Simulation summary

monoclinic ordered RbPt2Se0.5S2.5 (space group #8)
functional: r2SCAN
energy of mixing from RbPt2Se3 and RbPt2S3 in the R-3m structure: 2.362 meV/atom